DFT results

r2SCAN meta-GGA run on SiC (space group P63mc), 90° 1/3⟨1-100⟩ partial dislocation on the basal plane, 4H polytype, Burgers vector 1/3⟨1-100⟩, line along ⟨11-20⟩, glide plane (0001), core structure: glide set, with the double-period reconstruction, dipole array with cores 19 Å apart (remark: not checked against measurements) finished: dislocation core energy per unit length (core radius rc = b), average of the C and Si cores = 0.580 eV/Å, total energy per unit length of dislocation line, E_core + Eel + ESF, C/Si core average = 1.394 eV/Å, prelogarithmic energy factor = 0.374 eV/Å, dislocation excess volume per unit length (average of C and Si cores) = 0.7 Å³/Å
r2SCAN meta-GGA run on ZnTe (space group F-43m), 90° Lomer dislocation, Burgers vector 1/2⟨110⟩, line along ⟨110⟩, glide plane (001), lowest core structure found, dipole array with cores 21 Å apart (remark: not checked against measurements; depends a little on where the elastic correction puts the line; the crystal between the cell's cores is strongly sheared) finished: dislocation core energy per unit length (core radius rc = b), average of the Te and Zn cores = 0.338 eV/Å
r2SCAN meta-GGA run on GaSb (space group F-43m), Frank partial at the edge of an interstitial-type faulted loop, Burgers vector 1/3⟨111⟩, line along ⟨110⟩, fault plane (111), lowest core structure found, dipole array with cores 22 Å apart (remark: not checked against measurements; the cell has little or no gap, so it may not be converged) finished: dislocation core energy per unit length (core radius rc = b), average of the Ga and Sb cores = 0.632 eV/Å, total energy per unit length of dislocation line, E_core + Eel + ESF, Ga/Sb core average = 0.836 eV/Å
r2SCAN meta-GGA run on InP (space group F-43m), perfect dislocation of pure screw character, Burgers vector 1/2⟨110⟩, line along ⟨110⟩, core structure: shuffle set, in the middle of a six-membered ring, dipole array with cores 20 Å apart (remark: not checked against measurements) finished: Ec at r0 = b = 0.371 eV/Å, E_core + Eel per unit length of dislocation = 0.677 eV/Å, prelogarithmic energy factor = 0.277 eV/Å, dislocation formation volume per unit length = 0.3 Å³/Å
RPBE run on Co (space group P63/mmc), basal ⟨a⟩ edge dislocation, Burgers vector 1/3⟨11-20⟩, line along ⟨1-100⟩, glide plane (0001), dipole array with cores 22 Å apart (remark: not checked against measurements; includes a splitting whose width the cell sets) finished: Ec at r0 = b = 0.120 eV/Å
r2SCAN meta-GGA run on GaAs (space group F-43m), 30° Shockley partial, Burgers vector 1/6⟨112⟩, line along ⟨110⟩, glide plane (111), core structure: glide set, with its core atoms paired along the line, dipole array with cores 19 Å apart (remark: not checked against measurements) finished: dislocation core energy per unit length (core radius rc = b), average of the As and Ga cores = 0.140 eV/Å, total energy per unit length of dislocation line, E_core + Eel + ESF, As/Ga core average = 0.401 eV/Å, prelogarithmic energy factor = 0.131 eV/Å, dislocation excess volume per unit length (average of As and Ga cores) = 1.7 Å³/Å
r2SCAN meta-GGA run on InAs (space group F-43m), perfect screw dislocation, Burgers vector 1/2⟨110⟩, line along ⟨110⟩, lowest core structure found, dipole array with cores 21 Å apart (remark: not checked against measurements; a filled level lies in the conduction band, which a lone core would probably empty; a split core, whose energy depends on the cell; the lowest core is split in two, so its energy depends on the cell) finished: Ec at r0 = b = 0.315 eV/Å, E_core + Eel per unit length of dislocation = 0.589 eV/Å